Calculated properties

alpha-SnO (P4/nmm), ultrathin sheet, 3L by PBE+D3(BJ) -> electron affinity (EA) 3.83 eV [measured: SnO (P4/nmm): electron affinity = 3.8 eV (printed film about 4 nm thick, UPS)]
LaYO<sub>3</sub> (11-20) surface (P-3m1), film 3.8 angstroms in thickness by DFT-PBEsol -> electron affinity (EA) 1.55 eV
α-cristobalite SiO2 (P43212), (100) surface, 5.0 Å film by DFT-PBEsol -> electron affinity (EA) 2.83 eV [measured: SiO2 (amorphous): electron affinity = 0.9 eV (300 K, approximate)]
rhombohedral Sb<sub>2</sub>Se<sub>3</sub>, ultrathin sheet, 3L by PBE+D3(BJ) -> electron affinity (EA) 4.93 eV [measured: Sb2Se3 (Pnma): electron affinity = 4.15 eV]
Sc4InN5 (I4/mmm), (110) surface, 4.5 Å film by DFT-PBEsol -> electron affinity (EA) 2.66 eV
Mg<sub>2</sub>CdZn<sub>2</sub>Te<sub>5</sub> (010) surface (Imm2), film 4.4 angstroms in thickness by DFT (r2SCAN) -> electron affinity (EA) 3.24 eV
WMoSe3Te (C2/m), sheet, 1 layer by hybrid DFT (HSE06) (remark: doubtful) -> electron affinity (EA) 3.91 eV
alpha-cristobalite-like CO<sub>2</sub> (101) surface, film 9.9 angstroms in thickness by DFT-PBE -> electron affinity (EA) 4.71 eV
SnGeBi<sub>2</sub>Sb<sub>2</sub>Te<sub>8</sub>, ultrathin sheet by HSEsol (remark: doubtful) -> electron affinity (EA) 4.32 eV
NaLiGa<sub>2</sub>Te<sub>4</sub> (100) surface (I-4), film 16.9 angstroms in thickness by DFT-PBEsol -> electron affinity (EA) 3.87 eV
BP, ultrathin sheet by DFT-PBEsol -> electron affinity (EA) 4.30 eV
SiSn (P63mc), (10-10) surface, 11.0 Å film, hydrogen-capped by DFT-PBEsol -> electron affinity (EA) 3.69 eV
SnMgO<sub>2</sub> (Aem2), ultrathin sheet, 2L by rev-vdW-DF2 -> electron affinity (EA) 3.75 eV
ZrMoTeO<sub>8</sub> (P3m1), ultrathin sheet, 2L by DFT-PBE (remark: doubtful) -> electron affinity (EA) 5.95 eV
ordered ZnS<sub>0.5</sub>Se<sub>0.5</sub> (11-20) surface (R3m), film 7.8 angstroms in thickness by DFT-PBEsol -> electron affinity (EA) 3.69 eV
MgO (F-43m), (110) surface, 4.9 Å film by AM05 -> electron affinity (EA) 2.34 eV [measured: MgO (rocksalt, Fm-3m): electron affinity = 0.85 eV (300 K)]